## ZrNbRh6 (P63/mmc), neutral Zr vacancy, 48-atom cell
DFT-r2SCAN results
mean outward shift of the defect site's first shell of neighbours: -0.065 Å
largest shift of a host atom: 0.074 Å

## double perovskite WMnCa2O6, neutral W-on-Mn antisite defect, 40-atom supercell
DFT-r2SCAN results
remark: not the ground state
mean outward shift of the defect site's first shell of neighbours: -0.092 Å
largest shift of a host atom: 0.125 Å

## monoclinic TaMo<sub>4</sub>S<sub>10</sub> (Cm), V<sub>S</sub><sup>×</sup> defect (site 6 of 10), 30 atoms/cell
r2SCAN+D3(BJ) results
mean outward shift of the defect site's first shell of neighbours: 0.043 Å
largest shift of a host atom: 0.112 Å

## trigonal HgZn<sub>3</sub>Se<sub>4</sub> (P3m1), V<sub>Se</sub><sup>×</sup> defect (site 2 of 4), 32 atoms/cell
DFT-r2SCAN results
mean outward shift of the defect site's first shell of neighbours: -0.220 Å
largest shift of a host atom: 2.026 Å

## tetragonal Si<sub>6</sub>C<sub>5</sub>Ge (P-4m2), V<sub>C</sub><sup>×</sup> defect (site 3 of 3), 48 atoms/cell
DFT-r2SCAN results
mean outward shift of the defect site's first shell of neighbours: -0.045 Å
largest shift of a host atom: 0.091 Å

## monoclinic Pb<sub>3</sub>Sn<sub>2</sub>HgTe<sub>6</sub> (Pm), V<sub>Sn</sub><sup>×</sup> defect (site 1 of 2), 24 atoms/cell
DFT-PBEsol results
mean outward shift of the defect site's first shell of neighbours: 0.024 Å
largest shift of a host atom: 0.183 Å

## tetragonal TaWGe<sub>2</sub>Si<sub>2</sub> (P4/mmm), V<sub>Ge</sub><sup>×</sup> defect, 24 atoms/cell
DFT-r2SCAN results
mean outward shift of the defect site's first shell of neighbours: -0.024 Å
largest shift of a host atom: 0.113 Å

## monoclinic Co<sub>5</sub>Ni<sub>2</sub>Al<sub>5</sub> (C2), V<sub>Co</sub><sup>×</sup> defect (next to 2 Al, 8 Co and 2 Ni), 36 atoms/cell
DFT-PBEsol results
mean outward shift of the defect site's first shell of neighbours: -0.028 Å
largest shift of a host atom: 0.402 Å

## rhombohedral CaNiPt<sub>3</sub>O<sub>8</sub> (R-3m), Ni<sub>Pt</sub><sup>×</sup> defect, 26 atoms/cell
DFT-HSE06 results
mean outward shift of the defect site's first shell of neighbours: -0.103 Å
largest shift of a host atom: 0.111 Å

## tetragonal MgHf<sub>3</sub>Pd<sub>4</sub> (P4/mmm), V<sub>Hf</sub><sup>×</sup> defect (site 3 of 3), 32 atoms/cell
DFT-r2SCAN results
mean outward shift of the defect site's first shell of neighbours: 0.160 Å
largest shift of a host atom: 0.166 Å

## monoclinic HfTa<sub>7</sub>C<sub>8</sub> (P2/m), Hf<sub>Ta</sub><sup>×</sup> defect (site 1 of 5), 32 atoms/cell
DFT-r2SCAN results
mean outward shift of the defect site's first shell of neighbours: 0.030 Å
largest shift of a host atom: 0.031 Å

## orthorhombic In<sub>2</sub>Al<sub>2</sub>P<sub>3</sub>As (Cmm2), Al<sub>In</sub><sup>×</sup> defect, 32 atoms/cell
DFT-r2SCAN results
mean outward shift of the defect site's first shell of neighbours: -0.142 Å
largest shift of a host atom: 0.144 Å

## V3Cr3Mn2 (Pmmm), neutral V vacancy (site 3 of 3), 32-atom cell
DFT-r2SCAN results
mean outward shift of the defect site's first shell of neighbours: -0.014 Å
largest shift of a host atom: 0.048 Å

## Sc3HfC2S2 (P3m1), neutral C vacancy (next to 3 Hf and 3 Sc), 32-atom cell
DFT-r2SCAN results
mean outward shift of the defect site's first shell of neighbours: 0.083 Å
largest shift of a host atom: 0.095 Å

## HfZr6N7 (C2/m), neutral N vacancy (site 4 of 4), 28-atom cell
DFT-r2SCAN results
mean outward shift of the defect site's first shell of neighbours: 0.043 Å
largest shift of a host atom: 0.061 Å

## trigonal Hf<sub>2</sub>NbC<sub>3</sub> (P-3m1), V<sub>Hf</sub><sup>×</sup> defect, 24 atoms/cell
DFT-r2SCAN results
mean outward shift of the defect site's first shell of neighbours: 0.081 Å
largest shift of a host atom: 0.088 Å

## tetragonal CaYPt<sub>2</sub> (P4/mmm), Y<sub>Pt</sub><sup>×</sup> defect, 32 atoms/cell
DFT-r2SCAN results
mean outward shift of the defect site's first shell of neighbours: -0.002 Å
largest shift of a host atom: 0.310 Å

## monoclinic Ti<sub>3</sub>AgAl<sub>4</sub> (P2/m), V<sub>Al</sub><sup>×</sup> defect (next to 2 Ag, 4 Al and 6 Ti), 32 atoms/cell
DFT-r2SCAN results
mean outward shift of the defect site's first shell of neighbours: -0.018 Å
largest shift of a host atom: 0.115 Å

## monoclinic SrAlSiN<sub>3</sub> (P2<sub>1</sub>), Al<sub>Sr</sub><sup>×</sup> defect, 48 atoms/cell
DFT-r2SCAN results
mean outward shift of the defect site's first shell of neighbours: 0.014 Å
largest shift of a host atom: 0.497 Å

## Nb2GaC (R-3m), neutral Nb-on-Ga antisite, 28-atom cell
DFT-r2SCAN results
mean outward shift of the defect site's first shell of neighbours: -0.082 Å
largest shift of a host atom: 0.175 Å

## Ag4Zn3 (I4/mmm), neutral Zn vacancy (next to 8 Ag and 4 Zn), 35-atom cell
DFT-r2SCAN results
mean outward shift of the defect site's first shell of neighbours: -0.054 Å
largest shift of a host atom: 0.101 Å

## tetragonal Ca<sub>2</sub>Rh<sub>4</sub>InGa<sub>3</sub> (P-4m2), In<sub>Rh</sub><sup>×</sup> defect (site 1 of 3), 30 atoms/cell
DFT-r2SCAN results
mean outward shift of the defect site's first shell of neighbours: 0.216 Å
largest shift of a host atom: 0.233 Å

## In10Sn4Bi (I4/m), neutral Sn vacancy, 30-atom cell
DFT-PBEsol results
mean outward shift of the defect site's first shell of neighbours: -0.356 Å
largest shift of a host atom: 0.436 Å

## Ba4CaSn3O12 (Im-3m), neutral O vacancy (next to 2 Sn), 40-atom cell
DFT-PBEsol results
mean outward shift of the defect site's first shell of neighbours: 0.107 Å
largest shift of a host atom: 0.415 Å